Within ωB97M-V//ωB97X-D3(BJ), gaseous ZrHCl2 (name: dichlorohydridozirconium) (remark: not checked against measurements) is found to have an ionisation energy (vertical) of 8.01 eV and an adiabatic IP of 7.66 eV.